First-principles data

We ran r2SCAN+rVV10 on the etch step *Hf + *NH2 + HF(g) + H2O(g) → *Hf-F + H2O(g) + NH3(g) (HF turning NH2 into NH3, with H2O as the proton's relay) on aminated monoclinic HfO2(001), with 3.8 bridging NH2 and 3.8 bridging OH per nm² (1.06 nm² cell) (remark: the surface is metastable, as it has a lower form) and found that its equilibrium length of the newly formed Hf-F bond in the optimized product structure is 1.98 Å.